Na3Au (Fm-3m); WC; density of states N(E) averaged over approximately E_F ± 0.2 eV 0.286 states/eV per atom; avg. Fermi velocity v_F 8.009 10⁵ m/s
Ag3In3PbSb (Pm, no. 6); GGA-PBE; density of states N(E) averaged over approximately E_F ± 0.2 eV 0.395 states/eV per atom
SrVO2Se (P4/mmm, no. 123); DFT-LDA; density of states N(E) averaged over approximately E_F ± 0.2 eV 0.449 states/eV per atom
Zr2W (Cmmm, no. 65); WC; density of states N(E) averaged over approximately E_F ± 0.2 eV 1.325 states/eV per atom
BaPd2As2 (P4/mmm); revPBE; density of states N(E) averaged over approximately E_F ± 0.2 eV 0.386 states/eV per atom
ZrMoN2 (R-3m, no. 166), +1.5% (0001) biaxial strain; RPBE; density of states N(E) averaged over approximately E_F ± 0.2 eV 0.579 states/eV per atom
CdSnPSb (R3m), at 6 GPa; GGA-PBEsol; density of states N(E) averaged over approximately E_F ± 0.2 eV 0.380 states/eV per atom
TiCrN (P3m1, no. 156); WC (remark: doubtful: the average over energy may be far from the value at the Fermi level itself, and can even change the other way); density of states N(E) averaged over approximately E_F ± 0.2 eV 0.456 states/eV per atom
RhCo4 (R-3m, no. 166), [0001] axis strained uniaxially by +1.5%; GGA-PBEsol; density of states N(E) averaged over approximately E_F ± 0.2 eV 1.277 states/eV per atom; spin polarisation in the vicinity of the Fermi level -43.42 %; maximum site-projected spin moment 1.728 Bohr magnetons; E_strain 2.809 meV per atom; applied uniaxial stress (σ > 0 for tension) 5.681 GPa
Mo2O3S3 (C2/m, no. 12), P = 5 GPa; DFT-LDA; density of states N(E) averaged over approximately E_F ± 0.2 eV 0.343 states/eV per atom
RuSi (Fm-3m); GGA-PBEsol (remark: doubtful); density of states N(E) averaged over approximately E_F ± 0.2 eV 0.335 states/eV per atom
Ge3C (P-4m2, no. 115); GGA-PBE; density of states N(E) averaged over approximately E_F ± 0.2 eV 0.116 states/eV per atom
WGeSi (I4mm, no. 107), under biaxial strain of +2.25% in the (100) plane, other dimensions fixed; PBE+SOC; density of states N(E) averaged over approximately E_F ± 0.2 eV 0.212 states/eV per atom; avg. Fermi velocity v_F 4.401 10⁵ m/s
Re2S3Se (P3m1, no. 156); PBE+D3(BJ); density of states N(E) averaged over approximately E_F ± 0.2 eV 0.760 states/eV per atom
NbWSe2Te2 (P3m1), +3.6% uniaxial strain along [1-100], other dimensions held; rev-vdW-DF2; density of states N(E) averaged over approximately E_F ± 0.2 eV 0.561 states/eV per atom; E_strain 11.77 meV per atom; applied uniaxial stress (σ > 0 for tension) 4.491 GPa
AgSbTeSe (R3m, no. 160); RPBE (remark: doubtful); density of states N(E) averaged over approximately E_F ± 0.2 eV 0.107 states/eV per atom